monoclinic Cu3S8Ta2Tl3 (space group C2), neutral S vacancy, S-rich regime by DFT-r2SCAN → defect formation energy 3.37 eV
Tb2Ni2Al (space group Cmmm) by DFT-r2SCAN → B0 89 GPa
cubic CdHg3Te4 (space group P-43m) by DFT-HSE06 → theoretical Eg 0.27 eV
rhombohedral C4Zr5 (space group R-3m), isolated Ir solute atom by DFT-r2SCAN → ΔH_sol(Ir) 0.80 eV, dissolution energy of iridium at saturation 2.65 eV, relaxation volume of the Ir solute 12.3 Å3
ZrMn4Al8 (space group I4/mmm), (001) surface by DFT-r2SCAN → vacuum work function 3.97 eV
Bi2Fe4O9 (space group Pbam) by r2SCAN+rVV10 → heat of formation -1.59 eV/atom
Al2GeS (space group I-42d) by r2SCAN+rVV10 → density 3.03 g/cm^3, energy above the convex hull of competing phases 47 meV per atom, cohesive energy per atom 4.16 eV/atom
orthorhombic Bi2GeO5 (space group Cmc21) by r2SCAN with spin-orbit coupling → Eg (r2SCAN+SOC) 2.73 eV [experiment: Bi2GeO5 (orthorhombic, Cmc21): optical gap = 3.35 eV (powder, nanostructure, from absorption edge near 370 nm, nanosheet microflowers, UV-vis diffuse reflectance)]
Ca2Ir3O8 (space group C2/m) by DFT-r2SCAN → B0 137 GPa
triclinic FeO11V3Zn2 (space group P-1) by r2SCAN+U → heat of formation -2.12 eV/atom
monoclinic Cu2NiO5Si (space group C2/m) by r2SCANh → magnetic moment per atom 0.00 μB per atom
CuTa2S4 (space group P3m1) by optB86b-vdW → volume per atom 17.6 Å^3/atom